Calculated properties

r2SCAN run on Ba3LaC4 [I4/mmm], on the lattice of Ba3LaO4 (remark: doubtful: a missing or small moment may come from starting with too little spin, or none) finished: density of states within about 0.2 eV of the Fermi level = 0.856 states/eV per atom
PBEsol run on InGa4PSb4 [R3m] finished: density of states within about 0.2 eV of the Fermi level = 0.067 states/eV per atom
r2SCAN run on InAlPAs [P3m1] finished: elastic Debye temperature = 343.5 K
LDA run on CaNiPb [P4/nmm] finished: density of states within about 0.2 eV of the Fermi level = 0.757 states/eV per atom